Calculated properties

With ωB97M-V/SMD//B3LYP-D4, we obtain for the Si–O bond-breaking reaction of the HF₂⁻ anion with the aluminum silicate cluster SiF₃-OAl(OH)₂(H₂O) in water (3 further explicit waters, etchant at 1 mol/L, associative path) (remark: this method missed its lab check; includes the metal's uptake of water; the metal may hold too few waters; forms with a further bridge, which can be much lower, were left out) a ΔG_TS4 relative to the sum of the isolated reactants (Si-O scission, T = 25 °C) of -13.9 kJ mol⁻¹ and a Gibbs free energy of the product complex relative to the separated reactants at 25 °C of -22.3 kJ mol⁻¹.
Calculations on the SiF₃-NHSiF₃ + H2O reaction in aqueous solution (Si–N cleavage, silicon nitride cluster model) (3 further explicit waters, in pure water, associative path) with r2SCAN-D4/SMD//B3LYP-D4 (remark: this method missed its lab check) yield a ΔG_TS4 relative to the sum of the isolated reactants (Si-N scission, T = 25 °C) of -8.6 kJ mol⁻¹ and a Gibbs free energy of the product complex relative to the separated reactants at 25 °C of -35.9 kJ mol⁻¹.
Calculations on Ta–O bond cleavage in TaO(OH)₂-OTaO(OH)₂ (Ta₂O₅ cluster model) by two HF molecules in aqueous solution (3 further explicit waters, etchant at 1 mol/L, its parts already together, a path on which the metal first binds the new group) with ωB97M-V/SMD//B3LYP-D4 (remark: this method missed its lab check; no saddle was found, so a constrained structure stands in for it; includes the metal's uptake of water; the metal may hold too few waters; forms with a further bridge, which can be much lower, were left out) yield a ΔG_TS4 relative to the sum of the isolated reactants (Ta-O scission, T = 25 °C) of -106.1 kJ mol⁻¹.
With ωB97M-V/SMD//B3LYP-D4, we obtain for the aqueous cleavage of the Si-N bond of SiF3-NHCH3 (a cluster model of SiCN) by HF2⁻ (3 further explicit waters, etchant at 1 mol/L, associative path) (remark: this method missed its lab check) a ΔG_TS4 relative to the sum of the isolated reactants (Si-N scission, T = 25 °C) of -57.0 kJ mol⁻¹ and a Gibbs free energy of the product complex relative to the separated reactants at 25 °C of -114.0 kJ mol⁻¹.
Calculations on the aqueous cleavage of the Si-O bond of Si(OSiH3)F2-OSiH3 (a cluster model of SiO2) by F⁻ (4 further explicit waters, etchant at 1 mol/L, associative path) with r2SCAN-D4/SMD//B3LYP-D4 (remark: this method missed its lab check; in ωB97M-V/SMD it lies below a neighboring minimum, so is no barrier from that side) yield a ΔG_TS4 relative to the sum of the isolated reactants (Si-O scission, T = 25 °C) of 19.8 kJ mol⁻¹.
With PBE0-D3(BJ)/SMD//B3LYP-D4, we obtain for the aqueous cleavage of the Ge-N bond of GeF3-NH2 (a cluster model of the oxidised surface of a nitride of Ge) by F⁻ (3 further explicit waters, etchant at 1 mol/L, associative path) (remark: this method missed its lab check) a G_rel (TS4, Ge-F formation, 25 °C, zero at separated reactants) of -25.3 kJ mol⁻¹, a Gibbs free energy of the fourth intermediate (adduct) relative to the separated reactants at 25 °C of -94.9 kJ mol⁻¹, a Gibbs energy at 25 °C of the fifth transition state, in which the germanium–nitrogen bond breaks, measured from the separate reactants of -24.5 kJ mol⁻¹ and a Gibbs free energy of the product complex relative to the separated reactants at 25 °C of -81.5 kJ mol⁻¹.
Calculations on the aqueous cleavage of the Si-O bond of SiF3-OSn(OH)3 (a cluster model of a silicate of Sn) by HF2⁻ (3 further explicit waters, etchant at 1 mol/L, associative path) with ωB97M-V/SMD//B3LYP-D4 (remark: this method missed its lab check; in ωB97M-V/SMD it lies below a neighboring minimum, so is no barrier from that side; includes the metal's uptake of water; the metal may hold too few waters; forms with a further bridge, which can be much lower, were left out) yield a free energy of TS4 (2 hydrogen transfers) relative to the isolated reactants at 25 °C of -72.4 kJ mol⁻¹.
Calculations on acidic Si–O hydrolysis (cluster: SiF₃-OSiH₃, model for: SiO₂, etchant: aq. H₃O⁺) (6 further explicit waters, etchant at 1 mol/L, associative path) with LC-ωPBE-D3(BJ)/SMD//B3LYP-D4 (remark: this method missed its lab check; no saddle was found, so a constrained structure stands in for it; probably too high, as the hydronium must stay beside the bond) yield a ΔG_TS4 relative to the sum of the isolated reactants (Si-O scission, T = 25 °C) of 44.8 kJ mol⁻¹.
Calculations on Si-Si cleavage by OH⁻(aq) in SiGe modeled as the SiF₃-Si(GeH₃)₃ cluster (3 further explicit waters, etchant at 1 mol/L, associative path) with ωB97M-V/SMD//B3LYP-D4 (remark: this method missed its lab check) yield a Gibbs free energy change at 25 °C from the separated reactants to transition state 4 (H-transfer step) of -39.8 kJ mol⁻¹ and a Gibbs free energy of the product complex relative to the separated reactants at 25 °C of -168.9 kJ mol⁻¹.
Calculations on the aqueous cleavage of the Si-Si bond of SiH3-SiH3 (a cluster model of silicon) by F⁻ (6 further explicit waters, etchant at 1 mol/L, associative path) with ωB97M-V/SMD//B3LYP-D4 (remark: this method missed its lab check; in ωB97M-V/SMD it lies below a neighboring minimum, so is no barrier from that side) yield a Gibbs free energy change at 25 °C from the separated reactants to transition state 4 (H-transfer step) of 75.1 kJ mol⁻¹.
With ωB97M-V/SMD//B3LYP-D4, we obtain for the cleavage of the Si–N bond of the silicon nitride cluster model SiF₃-N(SiH₃)₂ by HF in aqueous solution (2 further explicit waters, etchant at 1 mol/L, associative path) (remark: this method missed its lab check; no saddle was found, so a constrained structure stands in for it) a ΔG_TS4 relative to the sum of the isolated reactants (Si-N scission, T = 25 °C) of -8.1 kJ mol⁻¹.
Calculations on the cleavage of the Si–N bond of the silicon nitride cluster model SiF₃-NHSiH₃ by H₃PO₄ in aqueous solution (4 further explicit waters, etchant at 1 mol/L, associative path) with ωB97M-V/SMD//B3LYP-D4 (remark: this method missed its lab check; in ωB97M-V/SMD it lies below a neighboring minimum, so is no barrier from that side) yield a Gibbs free energy change at 25 °C from the separated reactants to transition state 4 (H-transfer step) of -32.3 kJ mol⁻¹.
Calculations on the aqueous cleavage of the Si-Sb bond of SiF3-SbH2 (a cluster model of antimony-doped silicon) by F⁻ (3 further explicit waters, etchant at 1 mol/L, associative path) with LC-ωPBE-D3(BJ)/SMD//B3LYP-D4 (remark: this method missed its lab check) yield a Gibbs free energy change at 25 °C from the separated reactants to transition state 4 (H-transfer step) of 2.6 kJ mol⁻¹ and a Gibbs free energy of the product complex relative to the separated reactants at 25 °C of -93.8 kJ mol⁻¹.
Calculations on aqueous-phase scission of the silicon–oxygen bond in SiF₃-OSi(OH)₃ (a molecular model for SiO₂) by HF (4 further explicit waters, etchant at 1 mol/L, associative path) with LC-ωPBE-D3(BJ)/SMD//B3LYP-D4 (remark: this method missed its lab check) yield a ΔG_TS4 relative to the sum of the isolated reactants (Si-O scission, T = 25 °C) of 15.4 kJ mol⁻¹ and a Gibbs free energy of the product complex relative to the separated reactants at 25 °C of 3.7 kJ mol⁻¹.
Calculations on the cleavage of the Ta–O bond by aqueous HF₂⁻ in the TaO(OH)₂-OTaO(OH)₂ cluster model of Ta₂O₅ (6 further explicit waters, etchant at 1 mol/L, a path on which the metal first binds the new group) with PBE0-D3(BJ)/SMD//B3LYP-D4 (remark: this method missed its lab check; no saddle was found, so a constrained structure stands in for it; includes the metal's uptake of water; the metal may hold too few waters; forms with a further bridge, which can be much lower, were left out) yield a ΔG_TS4 relative to the sum of the isolated reactants (Ta-O scission, T = 25 °C) of -82.1 kJ mol⁻¹.
With LC-ωPBE-D3(BJ)/SMD//B3LYP-D4, we obtain for Si–Si bond rupture in aqueous medium with HF₂⁻ as the etching species (silicon represented by the cluster Si(SiH₃)(OH)₂–SiH₃) (4 further explicit waters, etchant at 1 mol/L, associative path) (remark: this method missed its lab check; in ωB97M-V/SMD it lies below a neighboring minimum, so is no barrier from that side) a free energy of TS4 (3 hydrogen transfers) relative to the isolated reactants at 25 °C of 44.9 kJ mol⁻¹.